Simulation summary

Crystal & Space group & System & Theory & Result \\
\hline
monoclinic Na$_2$Se$_5$ & No. 12 & shear strain of +2.25% between the [001] and [010] directions & MACE-MPA-0 (machine-learned potential) & energy relative to the unstrained cell 0.275 meV/atom; shear stress 0.147 GPa \\
orthorhombic Rh$_5$Ag & No. 65 & - & LDA & density of states within about 0.2 eV of the Fermi level 1.753 states/eV per atom \\